Computed values

We ran r²SCAN+U on the (110) surface plane of V2Ni2SrO8 in I4_1cd, No. 110 (outermost layer half a plane of O, subsurface O (out of NiV2O4), NiV2O3 (out of NiV2O4), half a plane of O, O, Sr2Ni2O2, O and 2 O) and found that its outer atoms move out from slab middle (O) is -0.16 Å. We ran r2SCAN on the (001) surface plane of barite (barium sulphate) (outermost layer O, subsurface O and Ba) and found that its outer atoms move out from slab middle (O) is -0.03 Å. We ran r2SCAN on the (110) surface plane of ScLaF6 in Fm-3m, No. 225 (outermost layer 2 F, subsurface LaScF2) and found that its outer atoms move out from slab middle (F) is -0.10 Å. We ran r2SCAN on the (010) surface plane of M-Ta3LiO8 (outermost layer 2 O, subsurface 2 O and Ta) and found that its outer atoms move out from slab middle (O) is -0.03 Å. When the (101) surface plane of Ba2Sb in I4/mmm, No. 139 (outermost layer half a plane of Ba, subsurface Ba and Sb) is calculated with r²SCAN+rVV10, the outer atoms move out from slab middle (Ba) is 1.07 Å. When the (001) surface plane of aluminium tantalate in C2/m, No. 12 (outermost layer 2 O, subsurface Al) is calculated with r2SCAN, the outer atoms move out from slab middle (O) is 0.02 Å. We ran r²SCAN+rVV10 on the (110) surface plane of rock-salt calcium monotelluride (outermost layer CaTe, subsurface CaTe) and found that its outer atoms move out from slab middle (Ca) is -0.22 Å and its outer atoms move out from slab middle (Te) is 0.09 Å. When the (011) surface of VSb2O5 in Pnma (ending in O over Sb, O and VO) is calculated with r²SCAN+U, the outer atoms move out from slab middle (O) is -0.06 Å.